Compound  Symmetry  Method  net spin moment [μ_B/atom]
monoclinic Mn₂W₂O₇  C2/m  PBE+U  0.00